First-principles data

Calculations on P impurity at the bcc W Σ5 (210)[001] symmetric tilt GB (GB solute coverage = 1.11 atoms nm⁻²) with RPBE (remark: the same calculation in r2SCAN missed its lab check) yield a segregation energy from its most stable site in bulk W (negative if bound) (most stable site) of -3.17 eV.